CCSD(T) (PySCF, jul-cc-pV(D+d)Z) predicts that the insertion of CF(OH) into H3C-SiH3 has an insertion barrier of 118.02 kJ/mol, a reaction energy of -177.21 kJ/mol and a singlet-triplet gap of the attacker of 228.83 kJ/mol.

PET-MAD (a learned potential) predicts that the antimony jump along the 142° Si(II)–O–Si(II) linkage (no. 14) in Si(001)/SiO₂ interface model A at a strain of -5.0% has a formation energy relative to the atom in crystalline Si of 3.38 eV and a migration barrier of 0.233 eV.

PET-MAD (a learned potential, unrelaxed) predicts that B substituting for Ge in the amorphous layer at the Ti₀.₅₀(Si,Ge)0.50/Si₀.₅Ge₀.₅ interface (site 1, coordinated by 1 Ti, 3 Ge and 1 Si, sample 1) has a segregation energy from the bulk of -0.0986 eV.

r²SCAN (VASP) gives O/Ru(0001) after exposure to 1000 L of O₂ at 250 K an adsorption energy of the last O atoms of -2.06 eV and a mean O adsorption energy of -2.47 eV.

PET-MAD (a learned potential) gives O_ads on Pt(111) covered with one monolayer of Co (strain = +3%) a O adsorption energy at 1/4 ML of -4.98 eV, a O adsorption energy from 1/4 to 1/2 ML of -4.44 eV, a O adsorption energy from 1/2 to 1 ML of -3.75 eV and a upright O vibration at 1/4 ML of 467 cm⁻¹.

LDA (CP2K, unrelaxed, minimal basis) predicts that a Σ19(331) grain boundary in Ir has a specific resistance of 0.4504 fΩ m².

a tunnelling model on r²SCAN (VASP, unrelaxed) gives As_Si at the a-Ti₀.₅₀Si₀.₅₀/Si contact (plane 4, site 1, 4 Si neighbours, sample 6) a log10 of the contact resistivity in Ω cm² of -9.57.

r²SCAN (our DFT code, relaxing) gives a Σ11(332) grain boundary in Cu, second form, with Si in hole 1 and Si in hole 2 and H in hole 3 a segregation energy per defect of 0.000288 eV, a boundary energy of 0.87 J/m², an excess volume of 1.05 Å and a specific resistance of 0.4653 fΩ m².